First-principles data

We ran GFN1-xTB (tight binding) on Al on the Si site (Al_{Si}) (next to 4 C) in Si2CGe [R3m, no. 160] (1 in 16) and found that its density of states within about 0.4 eV of the Fermi energy is 0.127 states/eV per atom.
We ran DFT-PBEsol on F on the O site (F_{O}) (next to 2 Hf) in barium hafnium zirconium oxide Ba2HfZrO6 [P4/mmm, no. 123] (1 in 18) and found that its substitution energy is 1.0 eV.